crystal	symmetry	system	functional	result
Cd₈SeS₃Te₄	Pm	at 4 GPa	HSE06 hybrid DFT	distance from S to its farthest first-shell neighbor 2.570 Å; ΔV/V0 -7.055 %
TaAuS₃	Cmcm	at 16 GPa	r2SCAN meta-GGA	distance from S to its farthest first-shell neighbor 2.701 Å; ΔV/V0 -11.50 %
Sc₃SiS₂	Immm	+0.5% biaxial strain in the (001) plane	r2SCAN meta-GGA	distance from S to its farthest first-shell neighbor 2.669 Å; strain perpendicular to the (001) plane -0.295 %
pentavanadium octasulfide	C2/m	+0.5% biaxial strain in the (100) plane	r2SCAN meta-GGA	distance from S to its farthest first-shell neighbor 2.503 Å; strain perpendicular to the (100) plane -0.232 %
ScHSSe	Cmc2₁	+1% biaxial strain in the (010) plane	r²SCAN+D3(BJ)	distance from S to its farthest first-shell neighbor 2.622 Å; strain perpendicular to the (010) plane -0.869 %
GeBi₂S₂Te₂	Pmm2	at 2 GPa	r2SCAN meta-GGA	distance from S to its farthest first-shell neighbor 3.031 Å; ΔV/V0 -6.563 %
Sn₃TiS₆Se₂	C2	+0.8% biaxial strain in the (100) plane	r2SCAN meta-GGA	distance from S to its farthest first-shell neighbor 2.635 Å; strain perpendicular to the (100) plane -0.763 %
SiS	Cmc21	+2.25% uniaxial strain along [100]	rVV10	distance from S to its farthest first-shell neighbor 2.195 Å; average Poisson strain -0.689 %
mercury(I) sulfate	P2/c	-2.4% uniaxial strain along [010]	r²SCAN+D3(BJ)	distance from S to its farthest first-shell neighbor 1.506 Å
MnCd₃S₃Se	Amm2	+1% biaxial strain in the (001) plane	GGA-PBEsol	distance from S to its farthest first-shell neighbor 2.549 Å; strain perpendicular to the (001) plane -1.505 %
sulphur dioxide	Aea2	at 1 GPa	HSE06+D3	distance from S to its farthest first-shell neighbor 1.423 Å; ΔV/V0 -9.944 %
Sn₈S₄SeTe₃	C2/m	+1% uniaxial strain along [001]	r2SCAN meta-GGA	distance from S to its farthest first-shell neighbor 3.209 Å; average Poisson strain -0.288 %
MnP-type vanadium monosulfide	-	-	r2SCAN meta-GGA	distance from S to its farthest first-shell neighbor 2.521 Å
Zr₂Cu₄Te₅S	Cm	+3% biaxial strain in the (001) plane	HSE06 hybrid DFT	distance from S to its farthest first-shell neighbor 2.576 Å; strain perpendicular to the (001) plane -2.093 %
S	Pnnm	+2.4% biaxial strain in the (010) plane	r²SCAN+D3(BJ)	distance from S to its farthest first-shell neighbor 2.053 Å; strain perpendicular to the (010) plane -0.773 %
C₁₀H₂₀N₆NiO₈S₂	P1̄	at 0.5 GPa	rVV10	distance from S to its farthest first-shell neighbor 1.734 Å; ΔV/V0 -2.185 %